DFT results

PBEsol+SOC predicts that tetragonal BaLaCoSe4 (I4mm) has a density of states within about 0.2 eV of the Fermi level of 0.526 states/eV per atom.

r2SCAN predicts that cubic TaVMoIr (F-43m) has a density of states within about 0.2 eV of the Fermi level of 0.855 states/eV per atom, a mean Fermi velocity of 3.210 10⁵ m/s, a Drude plasma energy (mean over directions) of 4.109 eV and a resistivity times mean free path, ρλ (mean over directions) of 10.81 10⁻¹⁶ Ω m².

MS0 gives Ba2Sr3Pd (Immm) (-2.4% biaxial strain in the (001) plane) a density of states within about 0.2 eV of the Fermi level of 0.875 states/eV per atom, an energy relative to the unstrained cell of 6.396 meV/atom and a mean in-plane stress, positive in tension of -0.780 GPa.

HSE06 gives MgCuZn2 (I4/mmm) a density of states within about 0.2 eV of the Fermi level of 0.206 states/eV per atom and a mean Fermi velocity of 12.71 10⁵ m/s.

HSE06 gives cubic MgLuYAl (F-43m) (lattice fixed to that of MgLaYAl) a density of states within about 0.2 eV of the Fermi level of 0.527 states/eV per atom and a mean Fermi velocity of 4.889 10⁵ m/s.

r2SCAN gives monoclinic TiTa4Mo (C2/m) (+1.5% [100] uniaxial strain, lateral dimensions fixed) a density of states within about 0.2 eV of the Fermi level of 1.252 states/eV per atom, an energy relative to the unstrained cell of 3.374 meV/atom and a uniaxial stress, positive in tension of 4.065 GPa.

r2SCAN+rVV10+SOC gives HfSb2 (P4/nmm) (+6.75% shear strain between [110] and [001]) a density of states within about 0.2 eV of the Fermi level of 0.315 states/eV per atom, an energy relative to the unstrained cell of 10.19 meV/atom and a shear stress of 2.146 GPa.

r2SCAN gives tetragonal Zr4W (I4/m) (lattice fixed to that of Ta4W) a density of states within about 0.2 eV of the Fermi level of 1.031 states/eV per atom.

HSE06 predicts that tetragonal ordered AlSb0.5As0.5 (P4/mmm) (under uniaxial strain of +1.2% in the [110] direction) has a density of states within about 0.2 eV of the Fermi level of 0.383 states/eV per atom, a mean Fermi velocity of 7.583 10⁵ m/s, an energy relative to the unstrained cell of 1.542 meV/atom and a uniaxial stress, positive in tension of 1.711 GPa.

r2SCAN gives SrTiSb (I4/mmm) (on the lattice of SrScSb) a density of states within about 0.2 eV of the Fermi level of 0.544 states/eV per atom, a spin polarisation near the Fermi level of 93.22 % and a largest spin moment on one atom of 1.645 μB.

r2SCAN predicts that Ba2AuIn3 (Cm) (-3% biaxial strain in the (001) plane) has a density of states within about 0.2 eV of the Fermi level of 0.627 states/eV per atom, an energy relative to the unstrained cell of 13.09 meV/atom and a mean in-plane stress, positive in tension of -2.348 GPa.

r2SCAN predicts that TiAu5 (P-62m) (on the lattice of ScAu5) (remark: doubtful: the average over energy may be far from the value at the Fermi level itself, and can even change the other way) has a density of states within about 0.2 eV of the Fermi level of 0.692 states/eV per atom.

AM05 predicts that cubic ordered Sr0.5Ca0.5Al0.5Ga0.5 (F-43m) has a density of states within about 0.2 eV of the Fermi level of 0.548 states/eV per atom and a mean Fermi velocity of 5.307 10⁵ m/s.

rev-vdW-DF2 gives tetragonal Ba2CoAuN (P4/mmm) (at 3 gigapascals) a density of states within about 0.2 eV of the Fermi level of 0.457 states/eV per atom.

rSCAN predicts that hexagonal Zr2CN (P63/mmc) (lattice fixed to that of Nb2CN) has a density of states within about 0.2 eV of the Fermi level of 0.318 states/eV per atom.

PBEsol predicts that tetragonal Sc2PtAg (P4/mmm) (remark: doubtful) has a density of states within about 0.2 eV of the Fermi level of 0.729 states/eV per atom.

HSE06 predicts that hexagonal tantalum monosulfide (P-6m2) has a density of states within about 0.2 eV of the Fermi level of 0.482 states/eV per atom and a mean Fermi velocity of 8.066 10⁵ m/s.

BEEF-vdW predicts that tetragonal Ag4Co (I4/m) has a density of states within about 0.2 eV of the Fermi level of 0.656 states/eV per atom, a spin polarisation near the Fermi level of -58.50 % and a largest spin moment on one atom of 1.819 μB.

LAK predicts that Mg4RhAg (P4/mmm) (at 3 GPa) has a density of states within about 0.2 eV of the Fermi level of 0.266 states/eV per atom.

HSE06 predicts that Heusler TiCu2Al ((110) biaxial strain, ε∥ = +2%, ε⊥ = 0) has a density of states within about 0.2 eV of the Fermi level of 0.345 states/eV per atom, a mean Fermi velocity of 6.341 10⁵ m/s, an energy relative to the unstrained cell of 10.75 meV/atom and a mean in-plane stress, positive in tension of 6.005 GPa.

r2SCAN gives hexagonal Sc4InSiC2 (P-6m2) (lattice fixed to that of Sc4InGeC2) a density of states within about 0.2 eV of the Fermi level of 0.373 states/eV per atom.

r2SCAN predicts that full-Heusler TaRu2Al has a density of states within about 0.2 eV of the Fermi level of 0.015 states/eV per atom, a shear modulus (Hill average) of 149.5 GPa, a Young's modulus (Hill average) of 376.7 GPa, an elastic constant C11 of 471.5 GPa, an elastic constant C12 of 156.4 GPa and an elastic constant C44 of 144.3 GPa.

WC predicts that orthorhombic TiAl5 (Amm2) has a density of states within about 0.2 eV of the Fermi level of 0.584 states/eV per atom.

r2SCAN gives hexagonal Nb4B2SnSe (P-6m2) a density of states within about 0.2 eV of the Fermi level of 0.358 states/eV per atom.

WC predicts that tetragonal SrAgPdGe2 (I-4m2) has a density of states within about 0.2 eV of the Fermi level of 0.458 states/eV per atom.

vdW-DF2 predicts that hexagonal NbAl (P63/mmc) has a density of states within about 0.2 eV of the Fermi level of 0.654 states/eV per atom, a mean Fermi velocity of 4.709 10⁵ m/s, a Drude plasma energy (mean over directions) of 4.932 eV, a Drude plasma energy (in the basal plane) of 5.406 eV, a Drude plasma energy (along c) of 3.810 eV and a resistivity times mean free path, ρλ (mean over directions) of 10.88 10⁻¹⁶ Ω m².

r2SCAN predicts that monoclinic NaRuO3 (P21/m) has a density of states within about 0.2 eV of the Fermi level of 0.306 states/eV per atom, a spin polarisation near the Fermi level of 99.99 % and a largest spin moment on one atom of 0.489 μB.

LDA predicts that MgTi2B6 (P6/mmm) has a density of states within about 0.2 eV of the Fermi level of 0.197 states/eV per atom.

optB88-vdW gives trigonal NbMoSi2C4 (P3m1) (at 4 gigapascals) a density of states within about 0.2 eV of the Fermi level of 0.487 states/eV per atom.

SCAN+rVV10 gives ZrRuSe (F-43m) (on the lattice of ZrRuTe) a density of states within about 0.2 eV of the Fermi level of 0.208 states/eV per atom and a mean Fermi velocity of 2.407 10⁵ m/s.

r2SCAN predicts that orthorhombic TiMoRuPt (Ama2) has a density of states within about 0.2 eV of the Fermi level of 0.883 states/eV per atom.

LDA predicts that orthorhombic Ti5Te (Cmmm) (at 4 gigapascals) has a density of states within about 0.2 eV of the Fermi level of 1.327 states/eV per atom.